Relaxed structures from a DFT study of one Sr atom on free-standing monolayer 1H-MoTe2 with two Te vacancies, one in each face and as close as they can be

They can include metastable forms and reference structures, such as a clean host or a free molecule. Learned potentials proposed many of the starting structures, and made any amorphous part.

A slab (Mo21SrTe40), relaxed in r2SCAN+rVV10:
62
Lattice="15.928 3.0653 0 -10.6187 12.2614 0 0 0 18" pbc="T T F"
Te 1.768 2.994 6.698
Te 12.474 3.026 6.673
Te 5.337 3.08 6.685
Te 8.887 3.075 6.718
Te -3.517 6.065 6.72
Te 0.018 6.118 6.682
Te 3.552 6.125 6.723
Te 10.664 6.12 6.71
Te 7.103 6.158 6.713
Te -5.33 9.199 6.686
Te -1.782 9.18 6.709
Te 1.783 9.215 6.711
Te 5.308 9.245 6.71
Te 8.82 9.252 6.726
Te -7.188 12.299 6.718
Te -3.576 12.269 6.709
Te -0.03 12.251 6.691
Te 3.533 12.342 6.671
Te -1.628 2.834 6.762
Te 6.93 12.471 6.754
Mo 1.476 0.912 8.43
Mo 5.267 1.069 8.49
Mo 14.408 3.625 8.466
Mo 3.568 4.038 8.492
Mo 0.092 4.09 8.486
Mo 7.097 4.101 8.502
Mo 10.69 4.079 8.501
Mo -1.748 7.119 8.493
Mo 12.449 7.056 8.499
Mo -5.297 7.165 8.496
Mo 1.762 7.157 8.498
Mo 5.324 7.182 8.505
Mo 8.879 7.17 8.504
Mo -3.57 10.212 8.493
Mo -0.008 10.222 8.497
Mo -7.073 10.272 8.483
Mo 3.551 10.273 8.502
Mo 7.025 10.31 8.501
Mo -1.781 13.275 8.499
Mo 1.739 13.266 8.494
Mo 5.03 13.695 8.467
Te -1.62 2.825 10.193
Te 1.75 2.952 10.249
Te -7.227 12.305 10.224
Te 6.929 12.486 10.207
Te 12.496 3.016 10.304
Te 5.336 3.077 10.304
Te 8.887 3.071 10.282
Te -3.516 6.072 10.271
Te 0.014 6.114 10.3
Te 3.544 6.116 10.274
Te 10.66 6.122 10.292
Te 7.103 6.155 10.293
Te -5.334 9.204 10.294
Te -1.785 9.179 10.278
Te 1.778 9.214 10.286
Te 5.306 9.239 10.296
Te 8.826 9.254 10.274
Te -0.029 12.248 10.3
Te -3.582 12.265 10.279
Te 3.537 12.365 10.307
Sr 0.025 0.016 11.329

A slab (Mo21SrTe40), relaxed in r2SCAN+rVV10:
62
Lattice="15.928 3.0653 0 -10.6187 12.2614 0 0 0 18" pbc="T T F"
Te 1.811 3.084 6.65
Te 8.933 3.047 6.731
Te 12.558 3 6.681
Te 5.354 3.052 6.694
Te -3.48 6.04 6.721
Te 3.583 6.122 6.734
Te 7.146 6.114 6.714
Te 10.722 6.079 6.711
Te 0.043 6.157 6.668
Te -5.334 9.184 6.699
Te -1.771 9.185 6.72
Te 1.811 9.212 6.705
Te 5.341 9.19 6.705
Te 8.865 9.197 6.735
Te 0.002 12.238 6.691
Te -3.58 12.261 6.708
Te 3.577 12.301 6.685
Te 6.96 12.359 6.723
Te -1.537 2.822 6.784
Te -7.311 12.317 6.792
Mo 1.325 1.143 8.439
Mo 5.266 1.05 8.496
Mo 14.539 3.602 8.469
Mo -3.427 3.963 8.5
Mo 3.589 4.034 8.499
Mo 10.758 4.047 8.505
Mo 7.125 4.069 8.507
Mo 0.167 4.162 8.491
Mo -5.26 7.136 8.499
Mo -1.724 7.115 8.495
Mo 5.371 7.149 8.51
Mo 8.925 7.115 8.509
Mo 1.781 7.172 8.502
Mo -7.139 10.187 8.482
Mo -3.572 10.216 8.494
Mo 0.026 10.218 8.499
Mo 3.593 10.227 8.503
Mo 7.05 10.246 8.506
Mo -1.758 13.243 8.502
Mo 1.785 13.234 8.496
Mo 5.141 13.589 8.465
Te -1.529 2.815 10.17
Te -7.332 12.315 10.151
Te 1.782 3.04 10.315
Te 5.354 3.049 10.308
Te 8.934 3.042 10.277
Te 12.583 2.993 10.297
Te -3.479 6.047 10.273
Te 3.572 6.114 10.273
Te 7.145 6.112 10.301
Te 10.721 6.083 10.297
Te 0.037 6.154 10.321
Te -5.339 9.191 10.283
Te -1.775 9.183 10.27
Te 1.806 9.212 10.297
Te 5.338 9.186 10.308
Te 8.872 9.202 10.273
Te 0.003 12.236 10.305
Te -3.582 12.255 10.285
Te 3.585 12.32 10.291
Te 6.959 12.382 10.251
Sr -10.548 12.249 11.35

A slab (Mo21SrTe40), relaxed in r2SCAN+rVV10:
62
Lattice="15.928 3.0653 0 -10.6187 12.2614 0 0 0 18" pbc="T T F"
Te 12.315 2.955 6.864
Te 0.012 6.157 6.931
Te 3.555 6.309 6.873
Te -5.274 9.114 6.928
Te 1.741 9.226 6.949
Te -3.476 12.165 6.861
Te -0.083 12.211 6.931
Te 3.407 12.3 6.857
Te 8.785 3.044 6.954
Te 1.754 3.185 6.954
Te -3.51 5.99 6.977
Te 7.063 6.141 6.968
Te 10.635 6.095 6.965
Te -1.797 9.125 6.96
Te 8.805 9.25 6.985
Te 5.315 9.309 6.963
Te -7.048 12.171 6.988
Te -1.608 2.719 7.064
Te 5.179 3.006 7.077
Te 6.867 12.57 7.062
Mo 14.118 3.452 8.733
Mo 10.58 4.035 8.741
Mo 8.843 7.158 8.749
Mo -0.05 10.196 8.747
Mo 3.497 10.266 8.744
Mo -1.824 13.238 8.749
Mo 1.647 13.222 8.743
Mo 4.738 13.593 8.731
Mo 3.166 1.854 8.805
Mo 7.043 4.081 8.757
Mo 0.02 4.202 8.777
Mo 3.444 4.458 8.775
Mo 12.442 6.993 8.755
Mo -5.274 7.107 8.754
Mo -1.759 7.09 8.755
Mo 1.78 7.197 8.761
Mo 5.301 7.229 8.753
Mo -6.954 10.115 8.775
Mo -3.542 10.188 8.759
Mo 7.023 10.353 8.756
Mo -5.089 13.024 8.774
Te -1.639 2.733 10.456
Te 5.211 3.022 10.47
Te 8.8 3.046 10.54
Te -3.513 5.995 10.529
Te 7.067 6.147 10.534
Te 10.621 6.088 10.529
Te -1.788 9.128 10.545
Te 8.808 9.242 10.517
Te 5.307 9.304 10.535
Te 6.861 12.543 10.454
Te 12.317 2.955 10.602
Te 0.002 6.186 10.599
Te -5.253 9.093 10.599
Te 1.742 9.24 10.55
Te -6.956 12.14 10.623
Te -0.074 12.213 10.558
Te 3.41 12.305 10.61
Te 1.772 3.266 10.657
Te 3.566 6.341 10.65
Te -3.436 12.161 10.657
Sr 0.439 0.265 11.143

A slab (Mo21SrTe40), relaxed in r2SCAN+rVV10:
62
Lattice="15.928 3.0653 0 -10.6187 12.2614 0 0 0 18" pbc="T T F"
Te 12.215 2.873 7.065
Te 3.6 6.38 7.102
Te -3.433 12.143 7.08
Te 3.292 12.233 7.064
Te 8.799 3.041 7.208
Te 1.843 3.283 7.176
Te -3.511 5.956 7.238
Te 0.004 6.143 7.156
Te 10.659 6.076 7.22
Te 7.104 6.195 7.219
Te -5.292 9.117 7.165
Te -1.824 9.088 7.206
Te 1.708 9.198 7.207
Te 8.796 9.288 7.243
Te 5.314 9.365 7.211
Te -6.929 12.209 7.188
Te -0.13 12.153 7.167
Te -1.578 2.588 7.322
Te 5.291 3.07 7.269
Te 6.772 12.671 7.321
Sr 0.92 0.583 9.006
Mo 3.37 1.967 9.001
Mo 13.887 3.335 8.999
Mo 10.578 4.011 9
Mo 7.088 4.124 9.001
Mo 0.024 4.195 9.001
Mo 3.567 4.542 9.001
Mo 12.484 6.932 9
Mo -5.275 7.121 9
Mo -1.759 7.059 9.001
Mo 1.779 7.169 9.001
Mo 8.88 7.185 9
Mo 5.334 7.291 9.001
Mo -6.97 10.157 9.001
Mo -3.557 10.181 9.001
Mo -0.095 10.161 9.001
Mo 3.458 10.256 9
Mo 7.002 10.434 9
Mo -4.978 13.056 9.001
Mo -1.823 13.216 9.001
Mo 1.56 13.153 9
Mo 4.538 13.44 8.999
Te -1.579 2.587 10.678
Te 5.292 3.071 10.733
Te 6.771 12.67 10.68
Te 8.8 3.041 10.794
Te 1.843 3.284 10.827
Te -3.512 5.956 10.763
Te 0.004 6.143 10.846
Te 10.659 6.076 10.781
Te 7.104 6.195 10.782
Te -5.292 9.116 10.837
Te -1.824 9.088 10.795
Te 1.709 9.198 10.795
Te 8.795 9.288 10.758
Te 5.314 9.366 10.789
Te -6.927 12.208 10.815
Te -0.129 12.153 10.835
Te 12.216 2.873 10.935
Te 3.6 6.381 10.9
Te -3.432 12.143 10.922
Te 3.293 12.234 10.936

A slab (Mo21SrTe40), relaxed in r2SCAN+rVV10:
62
Lattice="15.928 3.0653 0 -10.6187 12.2614 0 0 0 18" pbc="T T F"
Te 7.178 12.146 7.048
Te 8.649 2.947 7.093
Te 12.278 2.959 7.112
Te -3.495 6.182 7.089
Te 3.558 6.283 7.091
Te 1.764 9.247 7.141
Te -3.511 12.131 7.072
Te 3.529 12.295 7.081
Te -1.648 3.084 7.202
Te 1.67 3.2 7.184
Te 7.074 6.078 7.202
Te 0.026 6.308 7.158
Te 8.937 9.08 7.159
Te -1.753 9.183 7.154
Te -7.152 12.135 7.182
Te 5.152 2.966 7.329
Te 10.726 6.003 7.332
Te -5.291 9.134 7.308
Te 5.325 9.264 7.337
Te -0.032 12.255 7.324
Sr 0.088 0.619 8.999
Mo 3.146 1.838 9
Mo 10.356 3.701 9
Mo 7.067 4.031 9
Mo -3.366 4.344 9
Mo -0.006 4.405 8.999
Mo 3.385 4.444 9
Mo 12.725 4.807 8.999
Mo -5.237 6.983 9
Mo 5.302 7.097 9
Mo 8.843 7.096 9
Mo -1.8 7.194 9
Mo 1.84 7.262 9
Mo -7.214 10.093 9
Mo -0.007 10.103 9
Mo -3.418 10.222 9
Mo 7.314 10.216 9
Mo 3.37 10.324 9
Mo 5.391 12.563 9
Mo -5.164 12.896 9
Mo -1.974 13.269 9
Mo 1.881 13.296 9
Te 5.152 2.966 10.67
Te 10.727 6.003 10.667
Te -5.291 9.134 10.691
Te 5.325 9.264 10.663
Te -0.032 12.255 10.676
Te -1.648 3.084 10.797
Te 1.67 3.2 10.815
Te 7.074 6.078 10.797
Te 0.026 6.308 10.841
Te 8.938 9.08 10.84
Te -1.753 9.183 10.846
Te -7.152 12.135 10.817
Te 8.649 2.947 10.907
Te 12.278 2.959 10.887
Te -3.495 6.181 10.91
Te 3.558 6.283 10.908
Te 1.764 9.247 10.859
Te -3.511 12.131 10.927
Te 3.529 12.295 10.919
Te 7.178 12.146 10.952

A slab (Mo21SrTe40), relaxed in r2SCAN+rVV10:
62
Lattice="15.928 3.0653 0 -10.6187 12.2614 0 0 0 18" pbc="T T F"
Te 3.798 13.253 6.797
Te 8.647 2.947 7.3
Te 12.216 3.008 7.291
Te 1.679 3.203 7.327
Te -3.493 6.21 7.301
Te 0.047 6.324 7.317
Te 3.549 6.302 7.324
Te -7.122 12.096 7.332
Te -3.481 12.111 7.254
Te 7.119 12.106 7.325
Te -1.675 3.127 7.363
Te -5.235 9.091 7.365
Te 8.893 9.085 7.418
Te -1.696 9.2 7.382
Te 5.148 2.968 7.49
Te 10.711 6.017 7.524
Te 7.059 6.09 7.452
Te 5.31 9.244 7.498
Te 1.912 9.336 7.479
Te 0.031 12.26 7.467
Sr 0.007 0.483 8.95
Mo 4.881 12.326 8.938
Mo 3.137 1.817 9.14
Mo -7.009 10.051 9.132
Mo 1.982 13.198 9.136
Mo 10.334 3.728 9.213
Mo 7.039 4.003 9.202
Mo -3.396 4.362 9.19
Mo 0.008 4.404 9.154
Mo 3.387 4.421 9.181
Mo 12.706 4.834 9.168
Mo -5.254 7.063 9.198
Mo 8.862 7.083 9.235
Mo -1.752 7.181 9.193
Mo 1.794 7.216 9.226
Mo 7.168 10.121 9.242
Mo -3.48 10.177 9.175
Mo 0.04 10.188 9.216
Mo -5.146 12.917 9.154
Mo -1.924 13.244 9.176
Mo 5.291 7.127 9.256
Mo 3.603 10.202 9.429
Te 6.936 12.308 10.834
Te 5.126 2.933 10.856
Te -1.641 3.084 10.94
Te 10.747 5.996 10.9
Te -7.13 12.097 10.935
Te 0.014 12.295 10.885
Te 12.353 2.915 10.986
Te 1.653 3.14 10.959
Te 7.08 6.037 11.01
Te -5.282 9.127 10.974
Te 8.924 9.112 11.041
Te -1.737 9.198 11.004
Te 8.643 2.913 11.101
Te -3.492 6.202 11.089
Te 0.008 6.246 11.064
Te 3.517 6.233 11.113
Te 5.405 9.125 11.116
Te 1.739 9.193 11.113
Te -3.505 12.117 11.08
Te 3.495 12.273 11.203

A slab (Mo21SrTe40), relaxed in r2SCAN+rVV10:
62
Lattice="15.928 3.0653 0 -10.6187 12.2614 0 0 0 18" pbc="T T F"
Te 12.057 2.956 7.024
Te 1.831 3.42 7.024
Te 7.347 12.045 7.024
Te 8.517 2.968 7.087
Te -3.351 6.065 7.087
Te 3.611 6.481 7.087
Te 9.107 8.973 7.087
Te -1.77 9.206 7.135
Te 1.741 9.408 7.087
Te -3.7 12.146 7.087
Te 7.079 6.141 7.221
Te -1.501 2.788 7.254
Te 5.083 2.997 7.345
Te 10.799 5.984 7.345
Te 5.354 9.441 7.345
Te -7.461 12.182 7.254
Te 3.652 12.648 7.254
Te 0.114 6.277 7.351
Te -5.249 9.039 7.351
Te -0.176 12.302 7.351
Sr -0.001 0.009 9
Mo 2.964 2.045 9
Mo 10.233 3.715 9
Mo 0.219 4.07 9
Mo 6.981 4.076 9
Mo -3.178 4.212 9
Mo 3.399 4.621 9
Mo 12.683 4.626 9
Mo -5.126 6.816 9
Mo 8.916 7.089 9
Mo -1.836 7.25 9
Mo 5.339 7.257 9
Mo 1.978 7.495 9
Mo -7.212 10.052 9
Mo -0.044 10.127 9
Mo 7.602 10.087 9
Mo -3.431 10.24 9
Mo 3.259 10.483 9
Mo 5.588 11.752 9
Mo -5.39 12.923 9
Mo -2.163 13.308 9
Mo 1.682 13.496 9
Te 0.114 6.277 10.649
Te -5.249 9.039 10.649
Te -0.176 12.302 10.649
Te -1.501 2.788 10.746
Te 5.083 2.997 10.655
Te 10.799 5.985 10.655
Te 5.354 9.441 10.655
Te -7.461 12.182 10.746
Te 3.652 12.648 10.746
Te 7.079 6.141 10.779
Te 8.517 2.968 10.913
Te -3.351 6.065 10.913
Te 3.612 6.481 10.913
Te 9.107 8.973 10.913
Te -1.77 9.206 10.865
Te 1.741 9.408 10.913
Te -3.7 12.145 10.913
Te 12.057 2.956 10.976
Te 1.831 3.42 10.976
Te 7.347 12.045 10.976

A slab (Mo21Te40), relaxed in r2SCAN+rVV10:
61
Lattice="15.928 3.0653 0 -10.6187 12.2614 0 0 0 18" pbc="T T F"
Te 8.63 2.985 7.111
Te 12.245 2.961 7.134
Te 1.74 3.254 7.133
Te -3.445 6.183 7.094
Te 3.57 6.374 7.111
Te 9.036 9.063 7.11
Te 1.686 9.267 7.094
Te -3.551 12.168 7.094
Te 7.248 12.207 7.134
Te -1.628 3.069 7.206
Te 7.079 6.141 7.225
Te 0.044 6.27 7.205
Te -5.22 9.103 7.204
Te -1.77 9.206 7.182
Te -7.155 12.152 7.206
Te -0.136 12.245 7.205
Te 3.473 12.397 7.206
Te 5.128 3.009 7.324
Te 10.765 6.017 7.324
Te 5.342 9.395 7.324
Mo 3.083 1.881 9
Mo 10.34 3.773 9
Mo 7.023 4.068 9
Mo -3.329 4.347 9
Mo 0.057 4.274 9
Mo 3.397 4.5 9
Mo 12.765 4.81 9
Mo -5.197 7.024 9
Mo 8.902 7.129 9
Mo -1.781 7.201 9
Mo 5.311 7.225 9
Mo 1.833 7.33 9
Mo -6.954 10.09 9
Mo 7.498 10.15 9
Mo -3.501 10.218 9
Mo -0.029 10.199 9
Mo 3.217 10.285 9
Mo 5.388 11.731 9
Mo -5.197 12.986 9
Mo -1.947 13.265 9
Mo 1.586 13.254 9
Te 5.128 3.009 10.676
Te 10.765 6.017 10.676
Te 5.343 9.395 10.676
Te -1.628 3.069 10.794
Te 7.079 6.141 10.775
Te 0.044 6.27 10.795
Te -5.22 9.103 10.795
Te -1.77 9.206 10.818
Te -7.155 12.152 10.794
Te -0.136 12.245 10.796
Te 3.473 12.398 10.794
Te 8.63 2.985 10.89
Te 12.246 2.961 10.866
Te 1.74 3.255 10.866
Te -3.446 6.183 10.906
Te 3.57 6.374 10.889
Te 9.036 9.063 10.889
Te 1.686 9.267 10.906
Te -3.551 12.168 10.906
Te 7.249 12.207 10.866
